{"compound": "GaAl3P3As", "space_group": "Pm", "method": "r2SCAN meta-GGA", "calculated VBM–CBM gap [eV]": 1.67}
{"compound": "ordered Ta0.625Nb0.375", "space_group": "P4/mmm", "method": "r²SCAN-L", "remark": "doubtful: it includes the strain energy of another functional's geometry", "formation energy [eV atom⁻¹]": 0.00}
{"compound": "ordered Ga0.4Al0.6P", "space_group": "R3m", "method": "DFT-LDA", "effective mass of electrons [m_0]": 0.34}
{"compound": "Rb2ZrClBr5", "space_group": "I4mm", "method": "SCAN+rVV10", "median ħω of optical transitions [eV]": 8.164}
{"compound": "potassium manganese trichloride", "space_group": "Pm-3m", "system": "-3% biaxial strain parallel to (111), zero out-of-plane strain", "observed": "unstrained KMnCl3 (orthorhombic, Pnma): ordered moment 3.78 μB (for Mn, 1.4 K)", "method": "SCAN+rVV10", "maximum site-projected spin moment [μB]": 4.427}
{"compound": "ordered In0.5Sc0.5N", "space_group": "Pmc21", "method": "DFT (PBEsol)", "harmonic mean of the directional hole effective masses [m_0]": 1.594, "Hill-averaged shear modulus G_H [GPa]": 43.74, "VRH-averaged elastic modulus E [GPa]": 118.8, "VRH Poisson's ratio": 0.358, "polycrystalline P-wave velocity [km/s]": 6.120}
{"compound": "rock-salt niobium(IV) carbide", "space_group": "Fm-3m", "system": "sheared by +1.12% between the [110] and [001] axes", "method": "WC", "energy difference ΔE with respect to the unstrained lattice [meV/atom]": 0.729, "shearing stress [GPa]": 1.942}
{"compound": "UCdO4", "space_group": "R-3m", "system": "+3% biaxial strain in the (0001) plane", "method": "DFT (PBEsol)", "lowest ω_opt(Γ) (< 0 if imaginary) [cm^-1]": 86.09, "average high-frequency dielectric constant": 7.144, "long-wavelength index of refraction (isotropic average)": 2.673, "optical birefringence (extraordinary minus ordinary)": -0.274}